DFT results

Crystal, Symmetry, System, Functional, Remark, Ordinary weak-field Hall coefficient at 295 K (negative if electron-like) (field along a) [×10⁻¹⁰ m³/C], Ordinary weak-field Hall coefficient at 295 K (negative if electron-like) (field along c) [×10⁻¹⁰ m³/C], Ordinary weak-field Hall coefficient at 295 K (negative if electron-like) (averaged over directions) [×10⁻¹⁰ m³/C]
LaIr3, R-3m, r2SCAN structure, HSE06 + Boltzmann transport with a constant mean free path, the same calculation in r2SCAN missed its lab check, 1.81, 3.00, 2.21